Q: What does PBEsol give for CsLuZnF6 [P312, #149]?
A: The formation energy is -3.16 eV/atom.

Task: estimate the HISS result for Ca2YTe3 [P-3m1, #164].
Answer: density of states within about 0.2 eV of the Fermi level 0.245 states/eV per atom, shear modulus (Hill average) 29.57 GPa, Young's modulus (Hill average) 73.57 GPa, elastic constant C11 85.32 GPa, elastic constant C12 24.46 GPa and elastic constant C13 33.74 GPa

Q: What does r2SCAN give for Au3CuInBi [P3m1, #156]?
A: The computed band gap is 0.00 eV.

Q: What does r2SCAN give for B19 MoRh (+1% biaxial strain in the (100) plane)?
A: The longest distance from Mo to its first shell of neighbours is 2.811 Å and the strain normal to the (100) plane is -0.655 %.

Q: What does MS-B86bl give for Rh4Zn3P [I4/mmm]?
A: The density of states within about 0.2 eV of the Fermi level is 0.251 states/eV per atom.

Q: What does HSEsol give for BeZnSi2As4 [C2, #5]?
A: The computed band gap is 1.62 eV.

Task: estimate the HSE06 result for Cr3AgSe8 [C2/m] (spins alternating (010) planes).
Answer: magnetic moment 0.00 μB/atom

Q: What does PET-OMat-S+D3(BJ) (machine-learned potential) give for C18H12N2O2 [C2, #5]?
A: The volume is 10.0 Å³/atom.